Computed values

We ran RPBE on W on the Al site at the Σ3 (112)[1-10] symmetric tilt grain boundary of CsCl-type RuAl (1.15 solute atoms per nm²) (remark: not checked against measurements) and found that its E<sub>seg</sub> at the most stable site vs. the same site type in bulk RuAl (negative if bound) is -0.30 eV.